With r2SCAN with spin–orbit coupling, we obtain for trigonal Ra3PoSe2 (P-3m1, #164) a valence spin splitting of 0.00 meV, a valence spin splitting coefficient α of 0.00 eV Å, a conduction spin splitting of 0.00 meV and a conduction spin splitting coefficient α of 0.00 eV Å.
With r2SCAN meta-GGA, we obtain for orthorhombic La5Si2C2 (Pbam, #55) a volume of 25.4 Å³ per atom.
Calculations on tetragonal CsCmTe4 (P4/nbm, #125) with r2SCAN+rVV10 yield an electron mass (in the ab plane) of 0.55 m_e and an electron mass (along c) of 4.6 m_e.
With r2SCAN+rVV10 shifted to the HSE06 gap, we obtain for triclinic C30H30N2O16Tm2 (P-1, #2) a refractive index at long wavelengths of 1.72, an electronic permittivity of 2.96, a refractive index at 589 nm of 1.76, a birefringence at long wavelengths of 0.057, a birefringence at 589 nm of 0.065 and a Abbe number of 24.
Calculations on Sr2ZnAl (R3m) with r2SCAN+rVV10 yield a colour CIELAB (L*) of 82, a colour CIELAB (a*) of 2, a colour CIELAB (b*) of 10 and a colour CIELAB (C*) of 10.
With r2SCAN+rVV10, we obtain for trigonal NaTmMgCl6 (P-31c, #163) a field gradient's asymmetry (Cl) of 0.14, a quadrupole coupling size (Cl) of 10.8 MHz and a highest NQR line (Cl) of 5.40 MHz.
With r2SCAN meta-GGA, we obtain for monoclinic ZrPd8Sn2 (C2/m, #12) a reflectance (450 nm) of 54 %, a reflectance (550 nm) of 56 %, a reflectance (633 nm) of 54 % and a reflectance (650 nm) of 54 %.
With r2SCAN meta-GGA, we obtain for tetragonal La2ScInO (P4/mmm, #123) a magnetic moment of 0.12 μB per atom.
With r2SCAN+U+rVV10, we obtain for monoclinic Cs2LiMnCl6 (C2/m, #12) a theoretical band gap of 0.53 eV.
Calculations on monoclinic RbAlP2Se7 (C2, #5) with r2SCAN+rVV10 shifted to the HSE06 gap yield a refractive index at long wavelengths of 2.46, an electronic permittivity of 6.06, a refractive index at 589 nm of 2.70, a birefringence at long wavelengths of 0.218, a birefringence at 589 nm of 0.357 and an onset of direct absorption at 1 per μm of 2.42 eV.
With r2SCAN meta-GGA, we obtain for tetragonal LaY2Ga (P4/mmm, #123) a magnetic moment of 0.00 μB per atom.
With r2SCAN meta-GGA, we obtain for monoclinic Ag7Zn2Al3 (P2/m, #10) a width of hyperbolic range of 0.00 eV and a mean interband ε2 from 800 to 2500 nm of 52.